{"formula": "otherwise clean Ge(001)-2×1", "case": "reaction PHC(CH3)3* → PC(CH3)3* + H* (decomposition of an adsorbed fragment; the group's H moves to a surface Ge atom that is three or more bonds from its site, and its P atom bonds to a surface Ge atom that is two bonds from its site) at the two atoms of one dimer (Ge-PHC(CH3)3 and Ge-H), 2.56 nm² cell", "xc": "r²SCAN+rVV10", "length of the new H-Ge bond in the product [Å]": 1.54, "length of the new P-Ge bond in the product [Å]": 2.47}